Compound	Symmetry	Method	Result
Sr2YCu2MnO7	Ima2, No. 46	r²SCAN+U	average net Bader charge per Sr atom 1.61 e; average net Bader charge per Y atom 2.24 e; average net Bader charge per Cu atom 1.11 e; average net Bader charge per Mn atom 1.67 e; average net Bader charge per O atom -1.33 e
NiPd2I6 (nickel palladium iodide)	C2/m, No. 12	r²SCAN+U+rVV10	average net Bader charge per Ni atom 0.75 e; average net Bader charge per Pd atom 0.19 e; average net Bader charge per I atom -0.19 e
Mg-Cu-Au compound Mg4CuAu2	R-3m, No. 166	r²SCAN	average net Bader charge per Mg atom 1.56 e; average net Bader charge per Cu atom -0.89 e; average net Bader charge per Au atom -2.67 e
Ba2Pt3AgGa4	P-4m2	r²SCAN	average net Bader charge per Ba atom 1.30 e; average net Bader charge per Pt atom -1.25 e; average net Bader charge per Ag atom -0.36 e; average net Bader charge per Ga atom 0.38 e
La-Cu-Au compound La2Cu2Au3	Cmcm, No. 63	r²SCAN	average net Bader charge per La atom 1.62 e; average net Bader charge per Cu atom -0.07 e; average net Bader charge per Au atom -1.03 e
Cu-Au-Zn compound Cu3AuZn3	P-1, No. 2	r²SCAN	average net Bader charge per Cu atom -0.01 e; average net Bader charge per Au atom -0.80 e; average net Bader charge per Zn atom 0.28 e
LaMgB	Cmcm	r²SCAN	average net Bader charge per La atom 1.07 e; average net Bader charge per Mg atom -0.26 e; average net Bader charge per B atom -0.82 e
LiMnCrF6 (lithium manganese chromium fluoride)	P-31c, No. 163	r²SCAN+U	average net Bader charge per Li atom 0.94 e; average net Bader charge per Mn atom 1.65 e; average net Bader charge per Cr atom 2.04 e; average net Bader charge per F atom -0.77 e
Mg-Ti-Pt compound Mg2TiPt9	P4/mmm, No. 123	r²SCAN	average net Bader charge per Mg atom 1.66 e; average net Bader charge per Ti atom 1.70 e; average net Bader charge per Pt atom -0.56 e
K3YbV2O8 (potassium ytterbium vanadium oxide)	P-3m1, No. 164	r²SCAN	average net Bader charge per K atom 0.87 e; average net Bader charge per Yb atom 2.21 e; average net Bader charge per V atom 2.24 e; average net Bader charge per O atom -1.16 e
Cs2NaPO4	P21/m, No. 11	r²SCAN	average net Bader charge per Cs atom 0.86 e; average net Bader charge per Na atom 0.89 e; average net Bader charge per P atom 3.83 e; average net Bader charge per O atom -1.61 e
LaY7O12 (lanthanum yttrium oxide)	C2/c, No. 15	r²SCAN	average net Bader charge per La atom 2.10 e; average net Bader charge per Y atom 2.21 e; average net Bader charge per O atom -1.46 e